We ran HSE06 hybrid DFT on the point defect Zn<sub>Ta</sub> in wolframite-type gallium orthotantalate (1 in 4) (remark: doubtful: it includes the strain energy of another functional's geometry) and found that its substitutional energy is 11.96 eV.
We ran DFT (PBEsol) on Sc substituting for V in CaV2O5 [Pmmn] (1 in 8) and found that its substitutional energy is -2.41 eV.
We ran PET-OMAD-S (machine-learned potential) on the point defect Se<sub>S</sub> (next to 1 Ge) in Ag<sub>2</sub>GeS<sub>3</sub> [#36] (1 in 24) and found that its substitutional energy is 0.21 eV.
When Y substituting for La (next to 4 Ag and 8 Si) in La2AgSi3 [Fmmm] (1 in 8) is calculated with BEEF-vdW (remark: doubtful: it includes the strain energy of another functional's geometry), the substitutional energy is 0.33 eV.
We ran BEEF-vdW on the point defect Sc<sub>Nb</sub> (site 2 of 3) in Nb<sub>5</sub>Ir<sub>4</sub>Zn [#123] (1 in 20) (remark: doubtful: it includes the strain energy of another functional's geometry) and found that its substitutional energy is -0.07 eV.
We ran HSE06 hybrid DFT on the point defect Ni<sub>Ti</sub> (next to 9 Pd and 5 Ti) in Ti<sub>3</sub>Pd<sub>5</sub> [#123] (1 in 12) and found that its substitutional energy is 1.03 eV.
We ran r²SCAN+SOC on the point defect Ti<sub>Ta</sub> in TaRhSi [#62] (1 in 8) (remark: doubtful: it includes the strain energy of another functional's geometry) and found that its substitutional energy is -0.44 eV.
We ran PET-OMat-S (machine-learned potential) on the point defect Sn<sub>In</sub> (7-fold site) in Sr<sub>3</sub>Au<sub>2</sub>In<sub>7</sub> [#12] (1 in 21) and found that its substitutional energy is -0.02 eV.
We ran vdW-DF-cx on the point defect Fe<sub>Rh</sub> in NbRhCo<sub>2</sub> [#123] (1 in 8) (remark: doubtful: it includes the strain energy of another functional's geometry) and found that its substitutional energy is 1.01 eV.
When the point defect Cd<sub>Zn</sub> in BaLa<sub>2</sub>ZnO<sub>5</sub> [#140] (1 in 4) is calculated with HSE06 hybrid DFT (remark: doubtful: it includes the strain energy of another functional's geometry), the substitutional energy is 1.72 eV.
We ran r²SCAN+D3(BJ) on the point defect Zn<sub>Hg</sub> in AgCuHgSiSe<sub>4</sub> [#82] (1 in 4) (remark: doubtful: it includes the strain energy of another functional's geometry) and found that its substitutional energy is -0.79 eV.
When As substituting for N in Hf3ZrCN3 [Pm-3m] (1 in 12) is calculated with r2SCAN meta-GGA, the substitutional energy is 5.18 eV.